Calculated properties

- clean Mo(110), N atom (bonded to 2 H, and to 2 Mo of the surface) of intact adsorbed NH2, areal coverage of 0.89 per square nanometer: RPBE ΔSCF on r2SCAN+rVV10 geometries core-level N 1s binding energy (from the Fermi level, calibrated to one measured line) 398.04 eV
- amorphous SiO2 with a surface OH density of 4.1 nm⁻², N atom (in C10H31N5Ta; bonded to H, 2 C and Ta) of reacted Ta(NMe2)5 (turned into C10H31N5Ta (with H from the slab, on O)), areal coverage of 0.69 per square nanometer: r2SCAN ΔSCF on r2SCAN+rVV10 geometries (remark: its lab check passed, but had no case like this; one small patch, and a learned potential made the glass; the surface is metastable, as it has a lower form; other products may be lower) core-level N 1s binding energy (from the vacuum level of the adsorbate-free surface, calibrated to one measured line) 404.93 eV
- Ge(100)-p(2×2) (clean, buckled dimers), N atom (in C6H18HfN3; bonded to 2 C and Hf; one of 2 alike) of the adsorbed product of the step Hf(NMe2)4 → Hf(NMe2)3* + NMe2*, areal coverage of 0.78 per square nanometer: HSE06 ΔSCF on r2SCAN+rVV10 geometries (remark: its lab check passed, but had no case like this; the product may have lower forms) core-level N 1s binding energy (from the vacuum level of the adsorbate-free surface, calibrated to one measured line) 403.22 eV
- amorphous Si3N4 with 4.3 NH2 and 4.3 NH per nm², N atom (bonded to 2 C and Zr; one of 3 alike) of intact adsorbed Zr(NMe2)4, coverage 0.86 per nm²: PBEsol ΔSCF on r2SCAN+rVV10 geometries (remark: its lab check passed, but had no case like this; one small patch, and a learned potential made the glass; the surface is metastable, as it has a lower form; partly dissociated, with a bond stretched by over 18%; a bond of the surface opens) core-level N 1s binding energy (from the vacuum level of the adsorbate-free surface, calibrated to one measured line) 402.37 eV, core-level N 1s binding-energy shift (relative to the substrate's own line) 1.20 eV
- clean amorphous InGaZnO4 surface, N atom (in C6H15InN; bonded to 3 C and In) of reacted (3-dimethylaminopropyl)dimethylindium (split into C6H15InN (on O) and CH3 (on In)), areal coverage of 0.86 per square nanometer: HSE06 ΔSCF on r2SCAN+rVV10 geometries (remark: its lab check passed, but had no case like this; one small patch, and a learned potential made the glass; other products may be lower) core-level N 1s binding energy (from the vacuum level of the adsorbate-free surface, calibrated to one measured line) 405.85 eV
- TiN(001)/m-HfO2(010)/TiN(001) stack, mean line of the regular N atoms inside the electrode in a stack: r2SCAN ΔSCF (remark: one small model of the interface; the stack has a lower, rebuilt form) core-level N 1s binding energy (from the Fermi level, calibrated to one measured line) 397.03 eV
- hydroxylated α-Al2O3 (0001) facet with bridge-bonded OH at a surface concentration of 15.3/nm², N atom (in C4H12NSi; bonded to 2 C and Si; accepting an H bond from O) of the adsorbed product of the step O-H* + SiMe2(NMe2)2 → O-SiMe2(NMe2)* + HNMe2, areal coverage of 0.73 per square nanometer: r2SCAN ΔSCF on r2SCAN+rVV10 geometries (remark: its lab check passed, but had no case like this; the product may have lower forms) core-level N 1s binding energy (from the vacuum level of the adsorbate-free surface, calibrated to one measured line) 402.95 eV
- 1 ML H(fcc)/Ru(0001), N atom (bonded to O, and to 3 Ru of the surface) of intact adsorbed NO, areal coverage of 0.99 per square nanometer: PBEsol ΔSCF on r2SCAN+rVV10 geometries (remark: a bond of the surface opens) core-level N 1s binding energy (from the Fermi level, calibrated to one measured line) 400.16 eV
- Si0.5Ge0.5(100)-(2×1) slab whose dimer atoms each carry one H, N atom (in C9H24HfN3; bonded to 2 C and Hf; one of 3 alike) of the adsorbed product of the step Si-H* + Hf(NEtMe)4 → Si-Hf(NEtMe)3* + HNEtMe, areal coverage of 0.82 per square nanometer: PBEsol ΔSCF on r2SCAN+rVV10 geometries (remark: its lab check passed, but had no case like this; one random arrangement of the alloy; the product may have lower forms) core-level N 1s binding energy (from the vacuum level of the adsorbate-free surface, calibrated to one measured line) 402.87 eV
- gaseous tetrakis(ethylmethylamido)hafnium (Hf(NEtMe)4), N atom (bonded to 2 C and Hf; one of 4 alike), gas phase, single molecule: r2SCAN ΔSCF on r2SCAN+rVV10 geometries (remark: its lab check passed, but lacked some of these elements) core-level N 1s binding energy (from the vacuum level, calibrated to one measured line) 402.76 eV, core-level N 1s binding-energy shift (relative to N bonded to 3 H in gaseous NH3) -2.76 eV, initial-state part of the N 1s shift (relative to N bonded to 3 H in gaseous NH3) -0.43 eV, final-state (screening) part of the N 1s shift (relative to N bonded to 3 H in gaseous NH3) -2.33 eV
- amorphous HfO2 on an amorphous InGaZn4O7 substrate, added N atom (bonded to 3 Zn at 1.95 to 2.07 Å and 1 Hf at 2.04 Å; 1.2 Å into the amorphous InGaZn4O7 from the interface) at an O vacancy with 2 N in place of 2 O beside it (charge 0; 1.1 Å into the amorphous InGaZn4O7 from the interface) in a stack: HSE06 ΔSCF (remark: atoms' shifts narrowly missed their lab check; one small model of the interface; includes a wider rearrangement of the stack) core-level N 1s binding energy (from the valence band maximum of amorphous InGaZn4O7, calibrated to one measured line) 393.69 eV
- bare RuAl(110), N atom (in C6H15NSi; bonded to 2 C and Si) of reacted SiH3(NiPr2) (split into C6H15NSi (on Al and Ru) and 2 × H (on Ru)), coverage 1.00 per nm²: PBEsol ΔSCF on r2SCAN+rVV10 geometries (remark: its lab check passed, but had no case like this; other products may be lower) core-level N 1s binding energy (from the Fermi level, calibrated to one measured line) 398.40 eV